| Compound | Space group | Case | Method | Remark | Result | observed |
|---|---|---|---|---|---|---|
| ordered NiCl1.5Br0.5 | C2/m | two-dimensional (2D) nanosheet, 2 layers | r2SCAN+rVV10 | - | ionization potential 6.89 eV | - |
| ordered In0.5Ga0.5AlO3 | R3 | - | GGA-PBE | doubtful | hole mass (harmonic mean over directions) 1.711 m_e | - |
| ScGe2SbTe5 | P3m1 | neutral missing Ge atom (site 2 of 2), 36-atom cell, from the pure elements | SevenNet-0 (machine-learned potential) | doubtful: it includes the strain energy of another functional's geometry | formation energy 0.20 eV | - |
| ScLiTe4 | P2_1/c | - | GGA-PBEsol | - | bulk modulus 35 GPa | - |
| ordered In0.75Al0.25P0.75As0.25 | P3m1 | - | r2SCAN meta-GGA | - | lattice constant a 4.121 Å; lattice constant c 13.59 Å | - |
| TaTi2Si3C6 | P3m1 | Bi substituting for Ti (site 2 of 2), 1 in 6 | GGA-PBEsol | doubtful: the average over energy may be far from the value at the Fermi level itself, and can even change the other way | density of states within about 0.4 eV of the Fermi level 0.205 states/eV per atom | - |
| Na2SeO4 | Fddd | (010) surface, 7.8 Å film | r2SCAN meta-GGA | - | calculated smallest direct gap 4.172 eV | - |
| ZrO2 | - | (001) film, about 8 Å thick, with S for the outermost O | HSE06 hybrid DFT | - | ionization potential 7.26 eV | - |
| SnGe3HfSiN8 | Pm | - | GLLB-SC | - | calculated band gap 2.85 eV | - |
| InAgS2 | Fdd2 | Hg dopant on an Ag site, under -1% of biaxial strain in the (110) plane, 1 in 8 | DFT-LDA | doubtful: it includes the strain energy of another functional's geometry | substitution energy 0.55 eV | - |
| WHfN2 | P3 | - | GGA-PBE | - | density of states within about 0.4 eV of the Fermi level 0.150 states/eV per atom | - |
| BiCdS2Br (100) | C2/m | 6.6 Å film | GGA-PBEsol | - | calculated smallest direct gap 0.822 eV | - |
| chalcopyrite In0.5Ga0.5P | I-42d | - | HSE06@PBE | - | calculated band gap 1.96 eV | In0.5Ga0.5P (alloy, F-43m): band gap 1.9 eV (298 K, direct, random alloy (disordered Ga/In)) |
| rutile GeO2 (100) | P4_2/mnm | 4.4 Å film | GGA-PBE | - | electron affinity 5.74 eV | - |
| In4AlP4Sb | Cm | (010) surface, 8.4 Å film | GGA-PBEsol | - | ionization potential 5.09 eV | - |
| Mo2VTiO8 | P-1 | - | BLYP | - | density of states within about 0.4 eV of the Fermi level 0.603 states/eV per atom; spin polarisation near the Fermi level 6.14 %; largest spin moment on one atom 0.876 μB | - |